First-principles data

Ca2CdSb2 (space group No. 62), temperature: 900, bands: hse06 by Boltzmann transport with scattering in proportion to the density of states (r2SCAN's bands fitted to HSE06's, with spin-orbit coupling) → undoped Seebeck coefficient at 900 K (scattering rate proportional to the DOS) 85 uV/K
CdGa4Sb4S (space group R3m), temperature: 900, bands: hse06 by Boltzmann transport with scattering in proportion to the density of states (r2SCAN's bands fitted to HSE06's, with spin-orbit coupling) → undoped Seebeck coefficient at 900 K (scattering rate proportional to the DOS) -275 uV/K
CaMg5Sb4 (space group No. 164), temperature: 900, bands: hse06 by Boltzmann transport with scattering in proportion to the density of states (r2SCAN's bands fitted to HSE06's, with spin-orbit coupling) → undoped Seebeck coefficient at 900 K (scattering rate proportional to the DOS) 155 uV/K
MgSb2Te4 (space group No. 166), temperature: 900, bands: hse06 by Boltzmann transport with scattering in proportion to the density of states (r2SCAN's bands fitted to HSE06's, with spin-orbit coupling) → undoped Seebeck coefficient at 900 K (scattering rate proportional to the DOS) 6 uV/K
Mg2Si (space group No. 225), temperature: 900, bands: hse06 by Boltzmann transport with scattering in proportion to the density of states (r2SCAN's bands fitted to HSE06's, with spin-orbit coupling) → undoped Seebeck coefficient at 900 K (scattering rate proportional to the DOS) -221 uV/K